| Crystal | System | Functional | Remark | O K-edge XANES onset energy at σ = 0.25 Mb [eV] | O K-edge XAS centroid (528–548 eV) [eV] | Energy position of peak 1 of 2 in the O K-edge X-ray absorption near-edge structure [eV] | O K-edge photoabsorption peak location (no. 2 of 2) [eV] |
|---|---|---|---|---|---|---|---|
| InGaZnO4 in the amorphous state | O atom (neighbours Ga at 1.88 Å (which has 4 O), Zn at 1.95 Å (4 O), Ga at 1.98 Å (4 O), Zn at 2.26 Å (5 O)), no defects, quench #5, broadening = 1 eV, energy calibrated to expt. ZnO peak | LAK with a full core hole on r2SCAN geometries | such values missed their lab check; a learned potential made the glass | 532.91 | 538.44 | 534.8 | 536.0 |